{"compound": "amorphous SiO2 surface bearing 4.1 OH groups per nm²", "system": "tetrakis(dimethylamido)hafnium adsorbed on a full inhibitor layer of HCOOH (bound by HCOOH + OH* → CHO2* + H2O; 4.1 per nm²), 1.45 nm² cell", "method": "optB88-vdW//r²SCAN+rVV10", "remark": "not checked against measurements; one patch of a glass that a learned potential made; the slab has a lower form", "molecular adsorption energy (negative if bound) [eV]": -1.07}